Crystal; System; Method; Remark; Result
carbon substituting for oxygen together with added hydrogen near the amorphous Al2O3/amorphous InGaZnO4 interface; 0.1 Å into the amorphous InGaZnO4 from interface 2; r2SCAN; "one site in one model; includes a wider rearrangement of the stack; an unsure charge correction; its depth differs with its charge; the passivant doesn't stay bonded at the defect; not checked against measurements"; reaction energy of passivation with H2 as the atomic reservoir, EF at midgap of amorphous InGaZnO4 (negative if exothermic) -1.20 eV
O vacancy with 2 H added, near the interface between amorphous SiO2 and the amorphous InGaZnO4 beneath it (model 2); 1.2 Å into the amorphous InGaZnO4 from interface 1; r2SCAN; "one site in one model; the defect moves or rebonds away from this site; an unsure charge correction; a lower structure may be missing; the passivant doesn't stay bonded at the defect; not checked against measurements"; reaction energy of passivation with H2 as the atomic reservoir, EF at midgap of amorphous InGaZnO4 (negative if exothermic) -2.24 eV
H-decorated S_Si near the (001) Si–Si3N4 interface; 3.3 Å into the Si from interface 1; r2SCAN; "one site in one model; not checked against measurements"; ΔE_rxn for passivation (ref. molecular H2, EF at Si midgap, neg. = exothermic) -0.12 eV
P on Si's site with added H near the interface of nitrided SiO2 on the polar faces of 4H-SiC; 0.7 Å into the 4H-SiC from interface 1, the Si face, (0001), of 4H-SiC against nitrided SiO2; r2SCAN; "one site in one model; not checked against measurements"; ΔE_rxn of passivation by atom exchange with molecular H2 (< 0 if exothermic, mid-gap Fermi level in 4H-SiC) -0.70 eV
V_O with added H near the a-Al2O3/a-SiO2 interface; 1.7 Å into the amorphous SiO2 from interface 1; HISS; "one site in one model; not checked against measurements"; reaction energy of passivation with H2 as the atomic reservoir, EF at midgap of amorphous Al2O3 (negative if exothermic) -1.57 eV
oxygen vacancy with an added hydrogen atom near the interface of Al2O3 deposited on GaN(0001); 1.1 Å into the amorphous Al2O3 from interface 2, the N face, (000-1), of GaN against Al2O3; r2SCAN; "one site in one model; the defect moves or rebonds away from this site; a lower structure may be missing; the passivant doesn't stay bonded at the defect; its depth differs with its charge; not checked against measurements"; E_pass (vs. H2 molecules, EF at GaN midgap, exothermic if negative) 0.78 eV
regular Si-Si bond with added 2 H near the interface of SiO2 on Si0.75Ge0.25(001) strained to Si; 1.5 Å into the Si0.75Ge0.25 from interface 1; HSE06; "one site in one model; includes a wider rearrangement of the stack; its depth differs with its charge; not checked against measurements"; E_pass (vs. H2 molecules, EF at Si0.75Ge0.25 midgap, exothermic if negative) 0.63 eV
Se vacancy with added 2 H near the interface of amorphous Al2O3 on monolayer WSe2; 1.6 Å into the monolayer WSe2 from interface 1; HSE06+D3(BJ); "one site in one model; includes a wider rearrangement of the stack; not checked against measurements"; passivation ΔE referenced to molecular H2, midgap Fermi level of single-layer WSe2, negative if exothermic -1.08 eV